vdW-DF2 run on P1 S4 Sc4(110) slab in I4/m, 17.3 Å thin film finished: work function = 4.13 eV
HISS run on Pt3AuSb8 in R-3, (0001) surface, 11.3 Å film finished: work function = 4.49 eV
LDA run on Al1 As5 B2 Ga2(11-20) slab in R3m, 5.6 Å thin film finished: work function = 5.14 eV
HSE12s run on Hf2Ta3VC6 in C2/m, (100) surface, 14.1 Å film finished: work function = 3.38 eV
PBEsol run on Ga1 La1 Pd2(10-10) slab in P63/mmc, 11.4 Å thin film finished: work function = 3.44 eV
r²SCAN run on LaIrGeN, (100) film, about 10 Å thick (on the ordered crystal's own axes), with Ru for the outermost Ir finished: work function = 3.48 eV
PBEsol run on Am1 Cl3(0001) slab in P63/m, 4.1 Å thin film (remark: doubtful) finished: work function = 6.25 eV
HISS run on N1 Ni2 Ti6(110) slab in C2/m, 11.4 Å thin film finished: work function = 3.47 eV
HSE06 run on Ga1 Ti3 Zn2(101) slab in P4/mmm, 8.1 Å thin film finished: work function = 3.82 eV
PBEsol run on Ca2 Pd6 Sb1(100) slab in C2/m, 19.0 Å thin film finished: work function = 3.95 eV
r²SCAN run on Au1 Ga1 Sc1(11-20) slab in P63/mmc, 6.6 Å thin film finished: work function = 4.52 eV
r²SCAN run on C2 O1 Ti4(001) slab in C2/m, 9.2 Å thin film finished: work function = 4.48 eV
HSE03 run on Ag2 Au3 Pt2(001) slab in C2/m, 17.0 Å thin film finished: work function = 4.74 eV
MGGAC run on In2 Ti3, (10-11) film, around 8 Å thick, {411} surface in the parent cubic setting (remark: doubtful) finished: work function = 4.25 eV
r²SCAN run on Nb2 Ti1(001) slab in Cmcm, 11.9 Å thin film finished: work function = 4.55 eV
r²SCAN run on Al3 Ni1 Ta2(10-10) slab in P63/mmc, 8.8 Å thin film finished: work function = 4.19 eV
HSE03 run on C2 Nb1 V2(11-20) slab in R-3m, 10.5 Å thin film finished: work function = 3.58 eV
optPBE-vdW run on Sc2Pt2Ga, (100) film, about 8 Å thick (on the ordered crystal's own axes), with Al for the outermost Ga finished: work function = 4.37 eV
HSE06 run on Ge1 La2 Rh3(10-10) slab in P63/mmc, 9.7 Å thin film finished: work function = 2.80 eV
PBEsol run on Al2 Pd1 Ti3, (100) film, t_film ≈ 10 Å, surface ∥ parent {110}_tet, Ga replacing the outermost Al finished: work function = 4.00 eV
HSE06 run on Au3Ge2 in P-1, (100) surface, 19.5 Å film finished: work function = 4.66 eV
r²SCAN run on Ge1 Hf1 Ta1(101) slab in P4/nmm, 10.2 Å thin film finished: work function = 3.51 eV
HSE06 run on Co2PtAl3 in P4/mmm, (101) surface, 10.7 Å film finished: work function = 3.67 eV
r²SCAN run on Mg2AuAg, (110) film, about 9 Å thick, with Pd for the outermost Ag (remark: doubtful: the k-mesh, or the interpolation on it, may be too coarse) finished: work function = 4.05 eV
HSE03 run on Ba1 Pt2 Sb2(110) slab in C2/m, 4.8 Å thin film finished: work function = 3.23 eV
HSE06 run on Al4 Co3 Cu1(110) slab in P4/mmm, 10.0 Å thin film finished: work function = 4.74 eV
vdW-DF-cx run on Fe1 Mn2(001) slab in C2/c, 3.9 Å thin film finished: work function = 4.94 eV
LDA run on Al2 Cu2 Ni1, (0001) film, thickness t ≈ 10 Å (ordered-cell indices) finished: work function = 4.39 eV
PBEsol run on Sc4GaC2Bi in P-6m2, (11-20) surface, 5.0 Å film finished: work function = 3.53 eV
PBEsol run on Bi1 In2 Ni1 Pd1(11-20) slab in P3m1, 8.9 Å thin film finished: work function = 4.33 eV
r²SCAN+rVV10 run on Ge1 Ni1 Zr1(010) slab in Pnma, 7.7 Å thin film finished: work function = 4.34 eV
SCAN+rVV10 run on Sc3P in Pnma, (010) surface, 12.4 Å film finished: work function = 3.31 eV